{"compound": "gas-phase dissociative electron attachment e⁻ + In(NMe2) → In⁻ + NMe2", "method": "PBE0-D3(BJ)//ωB97X-D3(BJ)", "remark": "not checked against measurements; an atom's spin-orbit lowering may be too small", "thermochemical onset at 0 K [eV]": 1.98}
{"compound": "adsorbate-free Ru(0001) paired with hydroxylated monoclinic-phase ZrO2(-111) bearing 4.5 bridging OH per square nanometre", "system": "initial uptake of tricarbonyl(trimethylenemethane)ruthenium after the inhibitor butylphosphonic acid (100 Pa; a full layer wherever it stays), under 10 Pa of precursor", "method": "transition-state theory on rev-vdW-DF2//r2SCAN+rVV10 (no better than guessing on published processes)", "remark": "this method missed its lab check on sticking probabilities; first steps on ideal surfaces, not a film's selectivity; this approach missed its lab check on selectivity; uptake on Ru(0001) is rough; uptake on ZrO2 is rough", "log10(R_Ru(0001)/R_ZrO2) for uptake at 150 °C": -42.5, "log10(R_Ru(0001)/R_ZrO2) for uptake at 250 °C": -34.7}